Br6 Rb2 Tc1 [Fm-3m, No. 225] / r2SCAN+rVV10 / shear modulus 9 GPa / Young's modulus 24 GPa
Br2 Ca2 Se1 [P-3m1, No. 164] / Boltzmann equation in r2SCAN+rVV10 / share of the lattice thermal conductivity that is tunnelling between modes at 300 K by the Boltzmann equation in r2SCAN 2.13 % / ratio of the best direction's lattice thermal conductivity to the worst's at 300 K by the Boltzmann equation in r2SCAN 5.35 / lattice thermal conductivity in its worst direction at 300 K by the Boltzmann equation in r2SCAN 1.00 W/(m K) / mean width of the phonons, as a share of their frequency, at 300 K by the Boltzmann equation in r2SCAN 1.88 % / mean lattice thermal conductivity in r2SCAN with dispersion forces at 300 K 3.9 W/(m K)
Ti3Cu4Al2 [P-3m1] / r2SCAN (remark: the magnetic order is undecided) / net magnetic moment 0.00 μB/atom
Ba4SI3 [P2/c] / r2SCAN / root-mean-square Fermi velocity 4.13 10⁵ m/s / plasma frequency along a 2.00 eV / plasma frequency along b 2.23 eV / plasma frequency along c 2.64 eV
In2 Se1 Te1 [R3m, No. 160] / r2SCAN / volume 34.1 Å³/atom
Ca2InN [Cmcm] / r2SCAN+rVV10 / net magnetic moment 0.00 μB/atom
Co1 In4 [P4/mmm, No. 123] / r2SCAN+rVV10 / volume 22.6 Å³/atom
Cu1 Hg1 I1 Te1 [Pmma, No. 51] / r2SCAN / bulk modulus 28 GPa
Al2 C1 S1 [I-42d, No. 122] / r2SCAN+rVV10 / volume 15.1 Å³/atom
chalcopyrite cadmium tin phosphide [I-42d, No. 122] / HSE06 / lattice thermal conductivity in its best direction at 300 K by the Boltzmann equation in HSE06 20.40 W/(m K) / rise in the lattice thermal conductivity in HSE06 at 300 K with one isotope of each element 4.6 %
O3 Rb2 V1 [Cmcm, No. 63] / Boltzmann equation in r2SCAN+U (remark: without scattering by spins) / ratio of the best direction's lattice thermal conductivity to the worst's at 300 K by the Boltzmann equation in r2SCAN+U 3.97 / lattice thermal conductivity in its worst direction at 300 K by the Boltzmann equation in r2SCAN+U 1.47 W/(m K) / mean lattice thermal conductivity in r2SCAN+U at 300 K 2.97 W/(m K)
O6 Sn3 W1 [C2/c, No. 15] / r2SCAN+rVV10 / calculated band gap 2.09 eV
C2 Er1 Fe1 [Amm2, No. 38] / r2SCAN (remark: 4f levels left out) / calculated band gap 0.00 eV
C1 F1 La1 [C2/m, No. 12] / rev-vdW-DF2 / volume 16.4 Å³/atom
Ti4WIr3 [I4/mmm], (314) surface / r2SCAN / surface energy 2.72 J/m2
Fe3 In1 Sn2 [P6/mmm, No. 191], (10-10) slab / r2SCAN / work function 4.42 eV
Ca2 Cu1 F8 La1 [I4/mmm, No. 139] / HSE06 / calculated least direct gap 4.02 eV
N1 Zr3 [P6322, No. 182] / r2SCAN / net magnetic moment 0.00 μB/atom
Bi3 O12 Sr5 [P-1, No. 2] / r2SCAN / shear modulus 54 GPa / Young's modulus 140 GPa
Fe2P-type Pt2Ge [P-62m, No. 189] / G0W0 from r2SCAN / lifetime of electrons at 2 eV by G0W0 19.1 fs / inelastic mean free path of electrons at 2 eV by G0W0 11.1 nm / inelastic mean free path of electrons at 5 eV by G0W0 2.15 nm / lifetime of holes at 2 eV by G0W0 13.3 fs / inelastic mean free path of holes at 2 eV by G0W0 1.5 nm
Nb6Mo5Pt [Immm] / r2SCAN / density 10.24 g/cm³ / energy above competing phases 4 meV/atom / cohesive energy 6.27 eV/atom / states at Fermi level 0.47 per eV per atom
Ru1 Ti5 [C2/m, No. 12], (011) slab / r2SCAN / work function 3.39 eV
Ba3 Pt2 Zn3 [Cmcm, No. 63] / Meep, on r2SCAN / wire-grid extinction ratio at 193 nm 8.7 dB / wire-grid transmittance at 193 nm 21 %
GeSi7 [P-43m] / r2SCAN+rVV10 / net magnetic moment 0.00 μB/atom